Computed values

Calculations on MgZn3O4 (P3m1) with a calculation of effective masses (r2SCAN on HSE06's structure, without spin-orbit coupling) yield a r2SCAN-calculated average mh* of 2.12 m_0, a m*_DOS,e of 0.25 m_0, an electron effective mass in the lightest direction of 0.25 m_0, an electron effective mass in the heaviest direction of 0.27 m_0, an energy of the next band above the CBM at the same k-point, relative to the CBM of 2.43 eV and a hole density-of-states effective mass of 4.53 m_0. Calculations on Ra₂HgWO₆ (Fm3̄m, #225) with a calculation of effective masses (r2SCAN on HSE06's structure, without spin-orbit coupling) yield a r2SCAN-calculated average mh* of 0.68 m_0, a m*_DOS,e of 0.73 m_0, an electron effective mass in the lightest direction of 0.36 m_0, an electron effective mass in the heaviest direction of 0.36 m_0, an energy of the next band above the CBM at the same k-point, relative to the CBM of 0.74 eV and a hole density-of-states effective mass of 8.12 m_0. With a calculation of effective masses (r2SCAN on HSE06's structure, without spin-orbit coupling), we obtain for K₂Pb₂O₃ (R32, #155) a r2SCAN-calculated average mh* of 0.47 m_0, a m*_DOS,e of 0.81 m_0, an electron effective mass in the lightest direction of 0.51 m_0, an electron effective mass in the heaviest direction of 0.75 m_0, an energy of the next band above the CBM at the same k-point, relative to the CBM of 0.33 eV and a hole density-of-states effective mass of 0.47 m_0. Calculations on Rb2ThO3 (C2/m) with a calculation of effective masses (r2SCAN on HSE06's structure, without spin-orbit coupling) yield a r2SCAN-calculated average mh* of 4.53 m_0, a m*_DOS,e of 0.50 m_0, an electron effective mass in the lightest direction of 0.48 m_0, an electron effective mass in the heaviest direction of 0.53 m_0, an energy of the next band above the CBM at the same k-point, relative to the CBM of 1.54 eV and a hole density-of-states effective mass of 10.39 m_0. Calculations on lime (calcium oxide) with a calculation of effective masses (r2SCAN on HSE06's structure, without spin-orbit coupling) yield a r2SCAN-calculated average mh* of 1.42 m_0, a m*_DOS,e of 1.34 m_0, an electron effective mass in the lightest direction of 0.57 m_0, an electron effective mass in the heaviest direction of 0.57 m_0, an energy of the next band above the CBM at the same k-point, relative to the CBM of 4.61 eV and a hole density-of-states effective mass of 3.45 m_0. Experiment gives CaO (phase not stated) an electron mass of 0.68 m_e (700 to 800 K, polaron, Hall mobility). With a calculation of effective masses (r2SCAN on HSE06's structure, without spin-orbit coupling), we obtain for Pb₂InSbO₆ (R3, #146) a r2SCAN-calculated average mh* of 2.28 m_0, a m*_DOS,e of 0.55 m_0, an electron effective mass in the lightest direction of 0.44 m_0, an electron effective mass in the heaviest direction of 0.61 m_0, an energy of the next band above the CBM at the same k-point, relative to the CBM of 4.26 eV and a hole density-of-states effective mass of 6.93 m_0. With a calculation of effective masses (r2SCAN on HSE06's structure, without spin-orbit coupling), we obtain for lithium gallate (Pmc2₁, #26) a r2SCAN-calculated average mh* of 2.78 m_0, a m*_DOS,e of 0.38 m_0, an electron effective mass in the lightest direction of 0.34 m_0, an electron effective mass in the heaviest direction of 0.44 m_0, an energy of the next band above the CBM at the same k-point, relative to the CBM of 3.14 eV and a hole density-of-states effective mass of 4.48 m_0. With a calculation of effective masses (r2SCAN on HSE06's structure, without spin-orbit coupling), we obtain for Ge₂PoO₆ (P3̄1m, #162) a r2SCAN-calculated average mh* of 0.61 m_0, a m*_DOS,e of 2.23 m_0, an electron effective mass in the lightest direction of 0.61 m_0, an electron effective mass in the heaviest direction of 1.09 m_0, an energy of the next band above the CBM at the same k-point, relative to the CBM of 0.60 eV and a hole density-of-states effective mass of 0.95 m_0. With a calculation of effective masses (r2SCAN on HSE06's structure, without spin-orbit coupling), we obtain for Ba₂PbWO₆ (R3̄, #148) a r2SCAN-calculated average mh* of 0.50 m_0, a m*_DOS,e of 1.54 m_0, an electron effective mass in the lightest direction of 0.70 m_0, an electron effective mass in the heaviest direction of 0.70 m_0, an energy of the next band above the CBM at the same k-point, relative to the CBM of 0.42 eV and a hole density-of-states effective mass of 1.01 m_0. Calculations on CaZn₂P₂ (P3̄m1, #164) with a calculation of effective masses (r2SCAN on HSE06's structure, without spin-orbit coupling) yield a r2SCAN-calculated average mh* of 0.39 m_0, a m*_DOS,e of 1.20 m_0, an electron effective mass in the lightest direction of 0.25 m_0, an electron effective mass in the heaviest direction of 1.32 m_0, an energy of the next band above the CBM at the same k-point, relative to the CBM of 2.11 eV and a hole density-of-states effective mass of 0.72 m_0. Calculations on chalcopyrite silver aluminum selenide with a calculation of effective masses (r2SCAN on HSE06's structure, without spin-orbit coupling) yield a r2SCAN-calculated average mh* of 1.34 m_0, a m*_DOS,e of 0.17 m_0, an electron effective mass in the lightest direction of 0.17 m_0, an electron effective mass in the heaviest direction of 0.18 m_0, an energy of the next band above the CBM at the same k-point, relative to the CBM of 1.15 eV and a hole density-of-states effective mass of 1.89 m_0. Calculations on ZnGa₂GeN₄ (P4̄2m, #111) with a calculation of effective masses (r2SCAN on HSE06's structure, without spin-orbit coupling) yield a r2SCAN-calculated average mh* of 0.73 m_0, a m*_DOS,e of 0.18 m_0, an electron effective mass in the lightest direction of 0.18 m_0, an electron effective mass in the heaviest direction of 0.19 m_0, an energy of the next band above the CBM at the same k-point, relative to the CBM of 1.77 eV and a hole density-of-states effective mass of 0.77 m_0. Calculations on delafossite copper gallium oxide (R3̄m, #166) with a calculation of effective masses (r2SCAN on HSE06's structure, without spin-orbit coupling) yield a r2SCAN-calculated average mh* of 2.10 m_0, a m*_DOS,e of 0.50 m_0, an electron effective mass in the lightest direction of 0.41 m_0, an electron effective mass in the heaviest direction of 0.56 m_0, an energy of the next band above the CBM at the same k-point, relative to the CBM of 4.18 eV and a hole density-of-states effective mass of 14.44 m_0. Calculations on bismuth tungstate (Fmm2, #42) with a calculation of effective masses (r2SCAN on HSE06's structure, without spin-orbit coupling) yield a r2SCAN-calculated average mh* of 2.50 m_0, a m*_DOS,e of 4.17 m_0, an electron effective mass in the lightest direction of 0.70 m_0, an energy of the next band above the CBM at the same k-point, relative to the CBM of 0.87 eV, a hole density-of-states effective mass of 6.72 m_0 and a hole effective mass in the lightest direction of 1.53 m_0. Calculations on AlSn₂TaO₆ (R3m, #160) with a calculation of effective masses (r2SCAN on HSE06's structure, without spin-orbit coupling) yield a r2SCAN-calculated average mh* of 0.70 m_0, a m*_DOS,e of 0.68 m_0, an electron effective mass in the lightest direction of 0.70 m_0, an electron effective mass in the heaviest direction of 0.71 m_0, an energy of the next band above the CBM at the same k-point, relative to the CBM of 1.13 eV and a hole density-of-states effective mass of 2.55 m_0. With a calculation of effective masses (r2SCAN on HSE06's structure, without spin-orbit coupling), we obtain for CaZn3O4 (I-42m) a r2SCAN-calculated average mh* of 3.04 m_0, a m*_DOS,e of 0.29 m_0, an electron effective mass in the lightest direction of 0.30 m_0, an electron effective mass in the heaviest direction of 0.30 m_0, an energy of the next band above the CBM at the same k-point, relative to the CBM of 3.61 eV and a hole density-of-states effective mass of 3.34 m_0. With a calculation of effective masses (r2SCAN on HSE06's structure, without spin-orbit coupling), we obtain for K₂BaSbH (P4/mmm, #123) a r2SCAN-calculated average mh* of 0.38 m_0, a m*_DOS,e of 0.72 m_0, an electron effective mass in the lightest direction of 0.42 m_0, an electron effective mass in the heaviest direction of 0.45 m_0, an energy of the next band above the CBM at the same k-point, relative to the CBM of 0.00 eV and a hole density-of-states effective mass of 0.99 m_0. Calculations on Ba₂PbTeO₆ (C2/m, #12) with a calculation of effective masses (r2SCAN on HSE06's structure, without spin-orbit coupling) yield a r2SCAN-calculated average mh* of 0.92 m_0, a m*_DOS,e of 0.52 m_0, an electron effective mass in the lightest direction of 0.43 m_0, an electron effective mass in the heaviest direction of 0.48 m_0, an energy of the next band above the CBM at the same k-point, relative to the CBM of 2.42 eV and a hole density-of-states effective mass of 1.84 m_0. With a calculation of effective masses (r2SCAN on HSE06's structure, without spin-orbit coupling), we obtain for spinel magnesium orthogermanate a r2SCAN-calculated average mh* of 2.55 m_0, a m*_DOS,e of 0.35 m_0, an electron effective mass in the lightest direction of 0.36 m_0, an electron effective mass in the heaviest direction of 0.36 m_0, an energy of the next band above the CBM at the same k-point, relative to the CBM of 1.50 eV and a hole density-of-states effective mass of 8.22 m_0. With a calculation of effective masses (r2SCAN on HSE06's structure, without spin-orbit coupling), we obtain for Li4Zn3O5 (C2) a r2SCAN-calculated average mh* of 1.99 m_0, a m*_DOS,e of 0.42 m_0, an electron effective mass in the lightest direction of 0.42 m_0, an electron effective mass in the heaviest direction of 0.44 m_0, an energy of the next band above the CBM at the same k-point, relative to the CBM of 4.44 eV and a hole density-of-states effective mass of 2.00 m_0. Calculations on LiGaN (P3̄m1, #164) with a calculation of effective masses (r2SCAN on HSE06's structure, without spin-orbit coupling) yield a r2SCAN-calculated average mh* of 0.59 m_0, a m*_DOS,e of 0.93 m_0, an electron effective mass in the lightest direction of 0.37 m_0, an electron effective mass in the heaviest direction of 0.45 m_0, an energy of the next band above the CBM at the same k-point, relative to the CBM of 3.44 eV and a hole density-of-states effective mass of 2.47 m_0. Calculations on HgSc₂O₄ (Fd3̄m, #227) with a calculation of effective masses (r2SCAN on HSE06's structure, without spin-orbit coupling) yield a r2SCAN-calculated average mh* of 1.51 m_0, a m*_DOS,e of 0.29 m_0, an electron effective mass in the lightest direction of 0.30 m_0, an electron effective mass in the heaviest direction of 0.30 m_0, an energy of the next band above the CBM at the same k-point, relative to the CBM of 2.27 eV and a hole density-of-states effective mass of 5.40 m_0. Calculations on La2ZnO4 (I4/mmm) with a calculation of effective masses (r2SCAN on HSE06's structure, without spin-orbit coupling) yield a r2SCAN-calculated average mh* of 0.71 m_0, a m*_DOS,e of 0.59 m_0, an electron effective mass in the lightest direction of 0.52 m_0, an electron effective mass in the heaviest direction of 0.79 m_0, an energy of the next band above the CBM at the same k-point, relative to the CBM of 1.22 eV and a hole density-of-states effective mass of 2.16 m_0. With a calculation of effective masses (r2SCAN on HSE06's structure, without spin-orbit coupling), we obtain for SbAsO₄ (P2₁/m, #11) a r2SCAN-calculated average mh* of 1.03 m_0, a m*_DOS,e of 2.73 m_0, an electron effective mass in the lightest direction of 0.50 m_0, an electron effective mass in the heaviest direction of 3.64 m_0, an energy of the next band above the CBM at the same k-point, relative to the CBM of 0.00 eV and a hole density-of-states effective mass of 2.56 m_0. With a calculation of effective masses (r2SCAN on HSE06's structure, without spin-orbit coupling), we obtain for strontium zinc oxide (I4̄2d, #122) a r2SCAN-calculated average mh* of 1.99 m_0, a m*_DOS,e of 0.36 m_0, an electron effective mass in the lightest direction of 0.34 m_0, an electron effective mass in the heaviest direction of 0.39 m_0, an energy of the next band above the CBM at the same k-point, relative to the CBM of 2.69 eV and a hole density-of-states effective mass of 2.26 m_0. Calculations on double perovskite Cs₂AgAsCl₆ (Fm3̄m, #225) with a calculation of effective masses (r2SCAN on HSE06+D3's structure, without spin-orbit coupling) yield a r2SCAN-calculated average mh* of 0.43 m_0, a m*_DOS,e of 0.87 m_0, an electron effective mass in the lightest direction of 0.35 m_0, an electron effective mass in the heaviest direction of 0.35 m_0, an energy of the next band above the CBM at the same k-point, relative to the CBM of 2.35 eV and a hole density-of-states effective mass of 1.17 m_0. With a calculation of effective masses (r2SCAN on HSE06's structure, without spin-orbit coupling), we obtain for HgNbO₃ (C2/m, #12) a r2SCAN-calculated average mh* of 0.87 m_0, a m*_DOS,e of 1.31 m_0, an electron effective mass in the lightest direction of 0.21 m_0, an electron effective mass in the heaviest direction of 4.03 m_0, an energy of the next band above the CBM at the same k-point, relative to the CBM of 0.89 eV and a hole density-of-states effective mass of 1.72 m_0. With a calculation of effective masses (r2SCAN on HSE06's structure, without spin-orbit coupling), we obtain for MgGa₄N₄ (R3̄m, #166) a r2SCAN-calculated average mh* of 2.03 m_0, a m*_DOS,e of 0.18 m_0, an electron effective mass in the lightest direction of 0.15 m_0, an electron effective mass in the heaviest direction of 0.21 m_0, an energy of the next band above the CBM at the same k-point, relative to the CBM of 1.60 eV and a hole density-of-states effective mass of 4.80 m_0. With a calculation of effective masses (r2SCAN on HSE06's structure, without spin-orbit coupling), we obtain for Cd₂TiO₄ (Pbam, #55) a r2SCAN-calculated average mh* of 1.26 m_0, a m*_DOS,e of 0.35 m_0, an electron effective mass in the lightest direction of 0.30 m_0, an electron effective mass in the heaviest direction of 0.46 m_0, an energy of the next band above the CBM at the same k-point, relative to the CBM of 0.77 eV and a hole density-of-states effective mass of 1.42 m_0. With a calculation of effective masses (r2SCAN on HSE06's structure, without spin-orbit coupling), we obtain for CuBO₂ (I4̄2d, #122) a r2SCAN-calculated average mh* of 9.52 m_0, a m*_DOS,e of 0.54 m_0, an electron effective mass in the lightest direction of 0.51 m_0, an electron effective mass in the heaviest direction of 0.64 m_0, an energy of the next band above the CBM at the same k-point, relative to the CBM of 3.36 eV and a hole density-of-states effective mass of 22.93 m_0. Calculations on Pb2ZrTiO6 (R3) with a calculation of effective masses (r2SCAN on HSE06's structure, without spin-orbit coupling) yield a r2SCAN-calculated average mh* of 0.79 m_0, a m*_DOS,e of 5.40 m_0, an electron effective mass in the lightest direction of 1.24 m_0, an electron effective mass in the heaviest direction of 1.79 m_0, an energy of the next band above the CBM at the same k-point, relative to the CBM of 0.40 eV and a hole density-of-states effective mass of 0.76 m_0. With a calculation of effective masses (r2SCAN on HSE06's structure, without spin-orbit coupling), we obtain for NaNbO₂ (P6₃/mmc, #194) a r2SCAN-calculated average mh* of 0.72 m_0, a m*_DOS,e of 4.19 m_0, an electron effective mass in the lightest direction of 1.09 m_0, an electron effective mass in the heaviest direction of 1.64 m_0, an energy of the next band above the CBM at the same k-point, relative to the CBM of 0.37 eV and a hole density-of-states effective mass of 0.74 m_0.